First-principles data

surface reaction Ti(C6H6)2* → Ti(C6H6)* + C6H6* over Si-terminated C54-phase TiSi2(111) pre-covered by 8.8 Cl atoms per square nanometre, supercell area of 1.82 nm²
functional: rev-vdW-DF2
remark: this method missed its lab check on clean surfaces' barriers; the layer has a lower arrangement that the search missed; the barrier may be far too high, as the path may not begin at the reactant's lowest pose; the surface itself rearranges; the layer rearranges into a higher form than its reference, and a lower one may exist; may include a further rebuilding of the surface; any barrier to entering the layer is left out; DFT didn't follow the whole path
energy of the transition state relative to the gas-phase reactant: -0.89 eV